Calculated properties

The (001) face of scheelite-type PbMoO₄ (9.0 Å film) was studied in DFT-PBE (remark: doubtful: it includes the strain energy of another functional's geometry), where its surface energy equals 0.24 J/m2.

Within revPBE, the (11-20) face of alpha-LiAlO₂ (7.1 Å film) (remark: doubtful: it includes the strain energy of another functional's geometry) is found to have a surface energy of 2.11 J/m2.

The (100) face of tetragonal ordered Si₁.₅Ge₀.₅C (I-4m2, no. 119) (4.9 Å film) was studied in PBE+D3(BJ) (remark: doubtful: it includes the strain energy of another functional's geometry), where its surface energy equals 1.73 J/m2.

The (100) face of monoclinic TeSe (C2, no. 5) (16.5 Å film) was studied in DFT-PBEsol (remark: doubtful: it includes the strain energy of another functional's geometry), where its surface energy equals 0.52 J/m2.

Within MACE-MPA-0 (machine-learned potential), the (001) surface of LaYO3 (C2/m) (5.7 Å film) is found to have a surface energy of 0.65 J/m2.

The (11-20) surface of wurtzite BeO (P63mc) (5.4 Å film) was studied in SCAN (remark: doubtful: it includes the strain energy of another functional's geometry), where its surface energy equals 1.60 J/m2.

The (100) face of C54 TiGe₂ (Fddd, no. 70) (6.3 Å film) was studied in DFT-PBEsol, where its surface energy equals 1.83 J/m2.

The (010) face of monoclinic ordered In₀.₅Al₀.₅BSb₂ (Cm, no. 8) (10.1 Å film) was studied in DFT-PBEsol, where its surface energy equals 0.38 J/m2.

Within rVV10, the (110) face of chalcopyrite CuGaS₂ (I-42d, no. 122) (9.5 Å film) (remark: doubtful: it includes the strain energy of another functional's geometry) is found to have a surface energy of 0.65 J/m2.

Within SevenNet-0 (machine-learned potential), the (001) face of rocksalt ZnO (Fm-3m, no. 225) (12.8 Å film) is found to have a surface energy of 0.56 J/m2.

The (110) surface of Heusler Ni2MnSn (Fm-3m) (4.3 Å film) was studied in DFT-PBE, where its surface energy equals 1.22 J/m2.

Within DFT-PBE, the (100) face of chalcostibite CuSbS₂ (Pnma, no. 62) (9.0 Å film) (remark: doubtful: it includes the strain energy of another functional's geometry) is found to have a surface energy of 0.39 J/m2.